Simulation summary

PBEsol on HSE06 geometries run on wurtzite gallium nitride (space group P6_3mc, hexagonal), Mn_Ga–P_N complex, charge +1, spin 3/2, about Cs symmetry, nucleus: Ga with 3 N at 1.92 to 1.93 Å and 1 P at 2.25 Å, 3.72 Å from the atom with the most spin, mean of 2 alike finished: quadrupole coupling eQVzz/h of ⁶⁹Ga = 11.3 MHz, net spin on the atom (in its Voronoi cell) = 0.014 electrons